{"formula": "acid ionization [Ge(C2O4)(OH)2(H2O)2](aq) ⇌ H⁺(aq) + [Ge(C2O4)(OH)3(H2O)]⁻(aq)", "case": "ligand, in any protonation state: oxalate", "xc": "ωB97M-V/SMD//B3LYP-D4 with 12 explicit outer waters plus a DLPNO-CCSD(T) correction found without them", "remark": "the same calculation in ωB97M-V/SMD missed its lab check; the method's mean absolute error on like measurements is 1.9 log units", "dissociation constant (pKa, 25 °C)": 2.0}
{"formula": "an N dangling bond (backed by two Si) near the interface of SiO2 on Si3N4", "case": "4.9 Å into the amorphous Si3N4 from interface 1, total charge 0, reaction: N-H → bare N + H on a nearby anion", "xc": "r²SCAN + transition-state theory with a kT/h prefactor", "remark": "one path at one site in one model; not checked against measurements", "log10 of the ZPE-corrected forward rate constant in s⁻¹ at 125 °C": -11.8, "log10 of the ZPE-corrected forward rate constant in s⁻¹ at 400 °C": -1.5, "log10 of the ZPE-corrected reverse rate constant in s⁻¹ at 125 °C": 10.0, "log10 of the ZPE-corrected reverse rate constant in s⁻¹ at 400 °C": 11.4}
{"formula": "clean (111) facet of Cu", "case": "reaction HfCp2Cl2 → Hf(C5H5)Cl2* + C5H5* (HfCp2Cl2 = dichlorobis(cyclopentadienyl)hafnium), in-plane cell area 0.88 nm², pressure of the gas 10 Pa", "xc": "transition-state theory on r²SCAN+rVV10", "remark": "this method missed its lab check on sticking probabilities; a higher saddle may lie on the way; crowded by its periodic images; the product can fall back, so it assumes a further step that takes 1 s; the saddle covers only part of the step", "log10 of the net rate per site in s⁻¹ at 150 °C, ignoring competing reactions": 1.0, "log10 of the net rate per site in s⁻¹ at 250 °C, ignoring competing reactions": -1.5, "log10 of the net rate per site in s⁻¹ at 350 °C, ignoring competing reactions": -3.4, "log10 of the net rate per site in s⁻¹ at 450 °C, ignoring competing reactions": -4.7}
{"formula": "N vacancy near the interface of pseudomorphic Al0.5Ga0.5N on GaN(0001)", "case": "6.2-Å depth in GaN relative to interface 2, (000-1) (N-polar) GaN face adjoining Al0.5Ga0.5N, bonded to 4 Ga atoms", "xc": "TASK", "remark": "one site in one model; one charge is only metastable; the same calculation in HSE06 missed its lab check", "energy of the +3/+1 transition level relative to the valence-band edge of GaN [eV]": -0.05, "energy of the +2/+1 transition level relative to the valence-band edge of GaN [eV]": -0.13}
{"formula": "β-Si3N4(0001) (clean surface)", "case": "etch step CF3I(g) → CF2 (on 1 N) + F (on 1 Si) + I (on 1 Si) (CF3I breaking its C-I bond), 1.50 nm² slab model", "xc": "transition-state theory on RPBE//r²SCAN+rVV10", "remark": "not checked against measurements; the surface is metastable, as it has a lower form", "log base 10 of the number of barrier crossings per second per open site from the gas at 250 °C and 1 Torr": -9.8, "log base 10 of the number of barrier crossings per second per open site from the gas at 600 °C and 1 Torr": -5.1, "common logarithm of the rate coefficient in s⁻¹ for crossing the barrier from the adsorbed state at 25 °C": -12.5, "common logarithm of the rate coefficient in s⁻¹ for crossing the barrier from the adsorbed state at 250 °C": -1.5, "common logarithm of the rate coefficient in s⁻¹ for crossing the barrier from the adsorbed state at 600 °C": 4.3}
{"formula": "amorphous In-Ga-Zn oxide (In:Ga:Zn = 1:3:2)", "case": "O atom (bonded to 2 Ga and 2 Zn at 1.87 to 2.27 Å), defect-free, quenched sample 2", "xc": "LAK on r²SCAN geometries", "remark": "such values missed their lab check; a learned potential made the glass; the sign means little, as η is near 1", "¹⁷O quadrupole coupling constant (C_Q) [MHz]": 3.38}
{"formula": "BAs", "sg": "F-43m", "case": "coherent twin boundary on (111), a rotation twin, under 3% compressive strain along the plane's normal, counting the work against that constant stress", "xc": "r2SCAN", "excess volume per unit fault area, ΔV/A [Å]": 0.028, "electron potential energy discontinuity at the fault, positive if higher on the cation-face side [eV]": -0.039}
{"formula": "the reaction IrF* → Ir* + F* on Ir(211) precovered with 5.5 H per nm²", "case": "1.09 nm² cell", "xc": "rev-vdW-DF2", "remark": "this method missed its lab check on clean surfaces' barriers", "activation energy from the adsorbed reactant [eV]": 1.04, "reverse Ea relative to isolated adsorbed products [eV]": 0.13, "ΔΔE_TS (covered − clean, each vs. gas phase) [eV]": 0.81}
{"formula": "amorphous In-Ga-Zn oxide (In:Ga:Zn = 2:2:1)", "case": "In atom (neighbours O at 2.02, 2.06, 2.15, 2.22 and 2.53 Å; nearest metal Ga at 2.98 Å; 3.55 Å from the defect) at interstitial H (charge +1; as a hydroxyl; nearest metals Ga at 2.3 Å, Ga at 2.5 Å, Zn at 2.6 Å, In at 2.7 Å and Zn at 3.2 Å)", "xc": "r2SCAN", "remark": "such values missed their lab check, which had only other elements; a learned potential made the glass; the sign means little, as η is near 1", "indium-115 quadrupolar coupling C_Q [MHz]": -373, "quadrupolar asymmetry parameter ηQ": 0.89}
{"formula": "gaseous C2H7Si2 (SMILES [CH]1[SiH2]C[SiH2]1)", "xc": "ωB97M-V//ωB97X-D3(BJ)", "remark": "not checked against measurements", "IE_ad (rearranged cation structure) [eV]": 6.43}
{"formula": "InGaZnO4 in a low-density amorphous state at 4.75 g/cm³", "case": "O atom (bonded to 1 In and 2 Ga; 3.08 Å from the defect) at an O vacancy (charge 0; the missing O was bonded to 1 Ga and 2 Zn; nearest metals Ga at 1.5 Å, Zn at 1.7 Å, Zn at 2.8 Å, In at 3.1 Å and Ga at 3.6 Å)", "xc": "r2SCAN", "remark": "such values missed their lab check; a learned potential made the glass; the sign means little, as η is near 1", "¹⁷O quadrupole coupling constant (C_Q) [MHz]": 3.75, "quadrupolar asymmetry parameter ηQ": 0.97}
{"formula": "dried amorphous SiO2, with strained, exposed Si and 1.4 free OH per nm²", "case": "reaction O-H* + HfCl4 → O-HfCl3* + HCl at a full inhibitor layer of aniline (bound by aniline → C6H6N* + H*; 1.4 per nm²), 1.45 nm² cell, gas at 10 Pa", "xc": "transition-state theory on HSE06-D3(BJ)//r²SCAN+rVV10", "remark": "not checked against measurements; one patch of a glass that a learned potential made; the slab has a lower form; with estimated vibrations", "kB T² d ln k/dT for the reaction from the adsorbed state at 250 °C [eV]": 0.64, "common logarithm of the forward reaction rate coefficient (per second, from the adsorbed state) at 250 °C": 6.9, "decadic logarithm of the reverse reaction rate constant, k in s⁻¹, at 250 °C": 8.0, "Ea for desorption of the gaseous product (Arrhenius, 250 °C) [eV]": 0.40, "lg(k_des/s⁻¹) for gaseous product desorption, T = 250 °C": 11.5, "base-10 logarithm of the reactive sticking coefficient, 250 °C": 0.0}
{"formula": "Pca2₁ HfO2 with 6.25% Gd on cation sites, compensated by vacancies on 1.56% of O sites", "case": "(001) layer biaxially strained by +2%, one Hf30Gd2O63 quasirandom cell, no configurational averaging", "xc": "PBEsol", "remark": "not checked against measurements", "lattice parameter a [Å]": 5.352, "unit-cell edge b [Å]": 5.137, "lattice parameter c [Å]": 5.014}
{"formula": "wurtzite AlN", "sg": "P63mc", "case": "Ru on Al's site, charge +1", "xc": "r2SCAN", "remark": "such values missed their lab check", "average change in nitrogen 1s binding energy from its perfect-crystal value for 3 atoms 1.9 Å from the defect center (initial-state approximation) [eV]": 1.54, "ΔEB(N 1s) w.r.t. perfect bulk (initial-state approx., 1 atom, 2.1 Å from defect center) [eV]": 1.29, "ΔEB(N 1s) w.r.t. perfect bulk (initial-state approx., 1 atom, 2.8 Å from defect center) [eV]": 0.92}
{"formula": "CH3NH2* dissociation to CH2NH2* + H* at the (111) surface of molybdenum", "xc": "harmonic transition-state theory on RPBE//rev-vdW-DF2", "lg(k_fwd/s⁻¹) at 200 °C": 4.3, "lg(k_fwd/s⁻¹) at 300 °C": 5.7, "lg(k_fwd/s⁻¹) at 400 °C": 6.7, "log10 of the backward rate constant in site⁻¹ s⁻¹ at 300 °C and unit coverages": 5.5, "base-10 logarithm of the reactive sticking coefficient at 300 °C": -4.6}
{"formula": "gas-phase reaction GeMe(NH2)3 → GeMe(NH2)2 + NH2", "xc": "ωB97M-V//PBE0-D3(BJ)", "remark": "not checked against measurements", "bond dissociation enthalpy (BDE) at 298 K [kJ mol⁻¹]": 366.5, "ΔG (298 K, 1 bar) [kJ mol⁻¹]": 314, "ΔG (500 K, 1 bar) [kJ mol⁻¹]": 278, "ΔG (700 K, 1 bar) [kJ mol⁻¹]": 244}
{"formula": "β-Ga2O3", "sg": "C2/m, monoclinic", "case": "carbon dopant on an oxygen site adjacent to a magnesium dopant on a gallium site, charge +2, at a 6-fold site of Ga and a 3-fold site of O, C1 symmetry, local vibrational mode: the highest of 2, mainly a stretch of O-C", "xc": "HSE06 at r²SCAN's lattice", "remark": "its lab check passed, but had no case like this", "harmonic frequency ω [cm^-1]": 1144}
{"formula": "bare W(110)", "case": "inhibitor layer of diethyl disulfide (bound by Et2S2 → 2 C2H5S*), 1.48 nm² cell", "xc": "rev-vdW-DF2//r²SCAN+rVV10", "remark": "r2SCAN+rVV10 missed its lab check on layers' densities and losses", "θ_sat, until sites run out or further molecules gain over 2.1 eV less than the first [molecules per nm²]": 2.7}
{"formula": "gas-phase dissociation NHCl2⁻ (in loosely held pieces) → NCl2⁻ (as loosely held pieces) + H", "xc": "ωB97M-V//ωB97X-D3(BJ)", "remark": "not checked against measurements", "dissociation energy at 0 K [eV]": 3.55}
{"formula": "gas-phase reaction ZrCpCl3 → ZrCl3 + Cp", "xc": "r²SCAN+rVV10//PBE0-D3(BJ)", "remark": "not checked against measurements", "reaction enthalpy at 298 K [kJ mol⁻¹]": 402.4}
{"formula": "Si32C16O48H32 supercell representing OSG (SiCOH) with one CH2 bridge per three oxygen bridges", "case": "reaction Si-O + HF → Si-F + H-O of one molecule with one Si-O bond, for one 1.62 Å Si–O bond selected for low transition-state energy, attacked Si coordinated by 3 O and 1 C, leaving O by 2 Si, Si–O–Si angle 127°", "xc": "PBE0-D3(BJ) on r²SCAN+rVV10 geometries", "remark": "the same calculation in r2SCAN+rVV10 missed its lab check on reaction energies; the glass is a bond-switching model; the attacked bond doesn't fully break", "net reaction energy E_rxn (reference: molecule in vacuum and empty glass matrix, negative values favorable) [eV]": 0.22}
{"formula": "gaseous PH2(OiPr)", "case": "name: isopropoxyphosphine", "xc": "ωB97M-V//ωB97X-D3(BJ)", "remark": "not checked against measurements", "first vertical ionization energy [eV]": 9.74, "adiabatic IE [eV]": 8.60}
{"formula": "CoSi", "sg": "P213, cubic", "case": "phosphorus dopant on a cobalt site", "xc": "RPBE + defect scattering theory", "remark": "not checked against measurements; only the initial slope, as a whole at.% may add far less; may not be converged with the cell's size", "Δρ0/c in the dilute limit [μΩ cm per at.%]": 1910}
{"formula": "titanium–lanthanum neutral-atom pair in isolation", "case": "head-on approach along the lowest potential curve found, at the stated c.m. energy", "xc": "scalar-relativistic LDA", "remark": "not checked against measurements", "r_min(E = 1000 eV) [Å]": 0.609, "r_min(E = 3000 eV) [Å]": 0.4329}